Calculated properties

formula & case & method & remark & result \\
\hline
bare (100) face of TiN & MoF6 adsorbed on a full inhibitor layer of acetylacetone (enol) (bound by Hacac → C5H7O2* + ½ H2; 3.4 per nm²), less one molecule per cell,, A = 1.78 nm² per cell & transition-state theory on rev-vdW-DF2//r2SCAN+rVV10 & not checked against measurements; with estimated vibrations & molecular desorption activation energy from the local Arrhenius slope at 400 °C 3.14 eV; 250 °C rate constant for desorption as the intact molecule, as log10(k/s⁻¹) -12.5; 400 °C rate constant for desorption as the intact molecule, as log10(k/s⁻¹) -5.8; 550 °C rate constant for desorption as the intact molecule, as log10(k/s⁻¹) -1.5 \\
amorphous SiO$_{2}$ with a methylated surface, used as a model of SiOCH, having 2.8 Si-CH$_{3}$ and 1.4 OH per square nanometer & RuO4 adsorbed on a full inhibitor layer of octylphosphonic acid (bound by OctPO3H2 + OH* → PC8H18O3* + H2O; 0.7 per nm²), A = 1.45 nm² per cell & transition-state theory on HSE06-D3(BJ)//r2SCAN+rVV10 & not checked against measurements; one patch of a glass that a learned potential made; the slab may have a lower form; with estimated vibrations & molecular desorption activation energy from the local Arrhenius slope at 250 °C 0.38 eV; 150 °C rate constant for desorption as the intact molecule, as log10(k/s⁻¹) 10.8; 250 °C rate constant for desorption as the intact molecule, as log10(k/s⁻¹) 11.7; 350 °C rate constant for desorption as the intact molecule, as log10(k/s⁻¹) 12.3 \\
amorphous Si3N4 with 4.3 NH2 and 4.3 NH per nm² & trichloro(cyclopentadienyl)hafnium adsorbed on a full inhibitor layer of acetylacetone (enol) (bound by Hacac + NH2* → C5H7O2* + NH3; 3.4 per nm²), 1.16 nm² cell & transition-state theory on rev-vdW-DF2//r2SCAN+rVV10 & not checked against measurements; one patch of a glass that a learned potential made; the slab has a lower form; with estimated vibrations & molecular desorption activation energy from the local Arrhenius slope at 250 °C 0.97 eV; 150 °C rate constant for desorption as the intact molecule, as log10(k/s⁻¹) 9.1; 250 °C rate constant for desorption as the intact molecule, as log10(k/s⁻¹) 11.3; 350 °C rate constant for desorption as the intact molecule, as log10(k/s⁻¹) 12.8 \\
bare (0001) face of ruthenium & HfCl4 adsorbed on a full inhibitor layer of acetylacetone (enol) (bound by Hacac → C5H7O2* + ½ H2; 2.5 per nm²), A = 1.57 nm² per cell & transition-state theory on r2SCAN+rVV10 & not checked against measurements; with estimated vibrations & molecular desorption activation energy from the local Arrhenius slope at 250 °C 1.27 eV; log₁₀ of the Arrhenius prefactor for desorption of the intact molecule, in s⁻¹, at 250 °C 17.6; 150 °C rate constant for desorption as the intact molecule, as log10(k/s⁻¹) 2.5; 250 °C rate constant for desorption as the intact molecule, as log10(k/s⁻¹) 5.4; 350 °C rate constant for desorption as the intact molecule, as log10(k/s⁻¹) 7.3 \\
amorphous Al$_{2}$O$_{3}$ with 7.2 OH/nm² & MoO2Cl2 adsorbed on a full inhibitor layer of chlorotrimethylsilane (bound by SiMe3Cl + H* → SiC3H9* + HCl; 2.7 per nm²), less one molecule per cell,, A = 1.11 nm² per cell & transition-state theory on optB88-vdW//r2SCAN+rVV10 & not checked against measurements; one patch of a glass that a learned potential made; the slab has a lower form; with estimated vibrations & molecular desorption activation energy from the local Arrhenius slope at 400 °C 1.15 eV; 250 °C rate constant for desorption as the intact molecule, as log10(k/s⁻¹) 6.8; 400 °C rate constant for desorption as the intact molecule, as log10(k/s⁻¹) 9.3; 550 °C rate constant for desorption as the intact molecule, as log10(k/s⁻¹) 10.8 \\
bare (110) face of tungsten & MoO2Cl2 adsorbed on a full inhibitor layer of dichlorodimethylsilane (bound by SiMe2Cl2 → SiC2H6* + 2 Cl*; 2.0 per nm²), A = 1.48 nm² per cell & transition-state theory on rev-vdW-DF2//r2SCAN+rVV10 & not checked against measurements; the inhibitors move aside, over an unknown barrier; with estimated vibrations & molecular desorption activation energy from the local Arrhenius slope at 400 °C 2.55 eV; 250 °C rate constant for desorption as the intact molecule, as log10(k/s⁻¹) -6.6; 400 °C rate constant for desorption as the intact molecule, as log10(k/s⁻¹) -1.1; 550 °C rate constant for desorption as the intact molecule, as log10(k/s⁻¹) 2.4 \\
amorphous HfO2 with 6.7 OH per nm² & tricarbonyl(trimethylenemethane)ruthenium adsorbed on a full inhibitor layer of (dimethylamino)trimethylsilane (bound by SiMe3(NMe2) + H* → SiC3H9* + C2H7N; 2.5 per nm²), 1.19 nm² cell & transition-state theory on HSE06-D3(BJ)//r2SCAN+rVV10 & not checked against measurements; one patch of a glass that a learned potential made; with estimated vibrations & molecular desorption activation energy from the local Arrhenius slope at 250 °C 0.66 eV; 150 °C rate constant for desorption as the intact molecule, as log10(k/s⁻¹) 9.7; 250 °C rate constant for desorption as the intact molecule, as log10(k/s⁻¹) 11.2; 350 °C rate constant for desorption as the intact molecule, as log10(k/s⁻¹) 12.2 \\
amorphous TiO$_{2}$ with 4.1 OH/nm² & tetrakis(dimethylamido)titanium adsorbed on a full inhibitor layer of bis(dimethylamino)dimethylsilane (bound by SiMe2(NMe2)2 + H* → SiC4H12N* + C2H7N; 2.0 per nm²), less one molecule per cell,, A = 1.46 nm² per cell & transition-state theory on optB88-vdW//r2SCAN+rVV10 & not checked against measurements; one patch of a glass that a learned potential made; with estimated vibrations & molecular desorption activation energy from the local Arrhenius slope at 250 °C 1.52 eV; 150 °C rate constant for desorption as the intact molecule, as log10(k/s⁻¹) 6.2; 250 °C rate constant for desorption as the intact molecule, as log10(k/s⁻¹) 9.6; 350 °C rate constant for desorption as the intact molecule, as log10(k/s⁻¹) 12.0 \\